{"formula": "W2AlTlO8", "sg": "P-3m1, No. 164", "xc": "r2SCAN", "electrons per atom (filled shells, Tl 6s)": 1.9, "band centre from the valence band top (filled shells, Tl 6s) [eV]": -1.62, "electrons per atom (filled shells, Tl 6p)": 0.4, "band centre from the valence band top (filled shells, Tl 6p) [eV]": -2.42, "electrons per atom (filled shells, Al 3p)": 0.6, "band centre from the valence band top (filled shells, Al 3p) [eV]": -4.54}
{"formula": "Ga3IrTi2", "sg": "P63/mmc, No. 194", "xc": "r2SCAN", "nearest neighbours (Ir–Ga) [Å]": 2.49, "nearest neighbours (Ga–Ga) [Å]": 2.56, "nearest neighbours (Ti–Ti) [Å]": 2.71}
{"formula": "Zr8C3ON3", "sg": "R-3m, No. 166", "xc": "r2SCAN", "nearest neighbours (Zr–O) [Å]": 2.30, "nearest neighbours (Zr–C) [Å]": 2.31, "nearest neighbours (Zr–N) [Å]": 2.33}
{"formula": "MoCrIr2", "sg": "P4/mmm", "xc": "r2SCAN", "nearest neighbours (Cr–Ir) [Å]": 2.69, "nearest neighbours (Mo–Ir) [Å]": 2.73}
{"formula": "IrPtLi4O6", "sg": "C2, No. 5", "case": "Mössbauer hyperfine parameters of 193Ir", "xc": "r2SCAN", "isomer shift against Ir metal (Ir) [mm/s]": -0.91}
{"formula": "Ru4V3Sc", "sg": "P4/mmm, No. 123", "xc": "r2SCAN", "nearest neighbours (V–Ru) [Å]": 2.59, "nearest neighbours (Sc–Ru) [Å]": 2.67}
{"formula": "Mg2Ti4O9", "sg": "P-3c1", "xc": "HSE06", "sizes of the largest moments within atomic spheres (Ti) [μB]": 0.41}
{"formula": "Rh4Ba3Si16", "sg": "I4/mmm, No. 139", "xc": "r2SCAN", "mean Bader basin volume (Ba) [Å³]": 23.4, "mean Bader basin volume (Rh) [Å³]": 20.7, "mean Bader basin volume (Si) [Å³]": 17.1}